DFT results

compound; space group; system; theory; remark; result; measured
MnFeNi2; Imm2; -; PBEsol; -; magnetic moment 0.00 Bohr magnetons per atom; -
KPS3; C2/m; -; PBE; -; V/N 28.9 Å³/atom; -
WO3; Pm-3m; +1.5% biaxial strain in the (110) plane; PBE; doubtful; effective mass of electrons 0.24 mₑ; unstrained WO3 (P21/c): electron mass 0.9 m_e (298 K, approximate value)
InGa3P4; R3m; uniaxial strain ∥ [1-100]: +2.4%; GW (G0W0 from PBE); -; calculated band gap 1.49 eV; -
Co3NiSi8; R-3m; -3% (0001) biaxial strain; PBEsol; -; "lattice parameter a 3.649 Å; c-axis length 37.87 Å; density ρ 5.250 g/cm^3; avg. NN distance r_NN 2.263 Å; smallest first-neighbour distance of silicon 2.244 Å; d_max from Si to its first coordination shell 2.670 Å"; -
CdHgSTe; Pmm2; -; PET-MAD-S 1.6 (machine-learned potential); -; bulk elastic modulus 46 GPa; -
TaOTe; Pmn21; -; PBE; -; DOS near E_F (about ±0.2 eV) 0.607 states/eV per atom; -
Pt2IrIn; P4/mmm; -; MACE-MPA-0 (machine-learned potential); -; lowest optical-branch frequency at the BZ center (negative for an imaginary mode) 77.60 cm-1; -
Bi2ScSbSe2Te4; -; free-standing 2D crystal; PBEsol; -; electron affinity χ 4.37 eV; -
Co3Ni2Si10; C2/m; +1% uniaxial strain along [010]; MACE-MPA-0 (machine-learned potential); -; V/N 13.1 Å³/atom; -
CdMnO2; R-3m; +2.25% (0001) biaxial strain; revPBE; not the ground state; magnetic moment 1.24 Bohr magnetons per atom; -
Hf5Ga3; P6_3/mcm; -; LDA; -; DOS near E_F (about ±0.4 eV) 0.732 states/eV per atom; -